formula; symmetry; theory; remark; result
In2 N3 Y1; P-3m1, no. 164; DFT-LDA; -; "elastic stiffness constant C33 328.7 GPa; elastic stiffness constant C44 85.54 GPa; Poisson's ratio (Voigt–Reuss–Hill average) 0.274; polycrystalline longitudinal sound velocity 6.395 km s⁻¹; v_t (polycrystal) 3.570 km s⁻¹; elastic-constant Debye temperature T_D 505.5 K"
Al1 C2 Nb3; P6_3/mmc, no. 194; DFT (PBEsol); -; "elastic stiffness constant C33 351.8 GPa; elastic stiffness constant C44 162.2 GPa; Poisson's ratio (Voigt–Reuss–Hill average) 0.221; polycrystalline longitudinal sound velocity 7.690 km s⁻¹; v_t (polycrystal) 4.601 km s⁻¹; elastic-constant Debye temperature T_D 641.3 K"
ReSSe; P-3m1; PBE+D3(BJ); -; "elastic stiffness constant C33 74.01 GPa; elastic stiffness constant C44 18.36 GPa; Poisson's ratio (Voigt–Reuss–Hill average) 0.266"
W3ReS6Se2; P3m1; GFN1-xTB (tight binding); doubtful: it relaxed to a cell whose proportions differ from the given one's by over 8%; "elastic stiffness constant C33 82.63 GPa; elastic stiffness constant C44 10.50 GPa; Poisson's ratio (Voigt–Reuss–Hill average) 0.287"